Simulation summary

According to Meep, on r2SCAN with the gap of HSE06, bixbyite-type N2OZr2 (Ibca, No. 73) has a wire-grid extinction ratio at 193 nm of 34.1 dB and a wire-grid transmittance at 193 nm of 24 %.

At the an index that was given by hand level, Br2Ca2Te (R3m, No. 160) (gap: HSE06, wavelength: 193, period: 100, width: 30, height: 150) (remark: with an index that was given by hand) shows a wire-grid extinction ratio at 193 nm of 62.0 dB, a wire-grid transmittance at 193 nm of 28 %, a film's refractive index n at 193 nm of 2.22 and a film's extinction coefficient k at 193 nm of 1.17.

At the Meep, on r2SCAN with the gap of HSE06 level, Ba3Ca2Ge2N6 (C2/m, No. 12) shows a wire-grid extinction ratio at 193 nm of 44.0 dB and a wire-grid transmittance at 193 nm of 27 %.

According to an index that was given by hand, Sr2GaNbO6 (I4/m) (gap: HSE06, wavelength: 193, period: 100, width: 30, height: 150) (remark: a lower bound, with an index that was given by hand) has a wire-grid extinction ratio at 193 nm of 64.4 dB.

According to Meep, on r2SCAN+U with the gap of HSE06, O6TaV2 (P42/mnm, No. 136) has a wire-grid extinction ratio at 193 nm of 34.0 dB and a wire-grid transmittance at 193 nm of 28 %.

According to Meep, on r2SCAN with the gap of HSE06, CdZnI4 (I-4) (gap: HSE06, wavelength: 193, period: 100, width: 30, height: 150) has a wire-grid extinction ratio at 193 nm of 26.6 dB and a wire-grid transmittance at 193 nm of 31 %.

According to Meep, on PBEsol with the gap of HSE06, BiCl6Lu (R3, No. 146) (gap: HSE06, wavelength: 193, period: 100, width: 30, height: 150) has a wire-grid extinction ratio at 193 nm of 43.2 dB and a wire-grid transmittance at 193 nm of 27 %.

According to Meep, on r2SCAN+U with the gap of HSE06, O8SnW2 (C2/c, No. 15) has a wire-grid extinction ratio at 193 nm of 36.4 dB and a wire-grid transmittance at 193 nm of 24 %.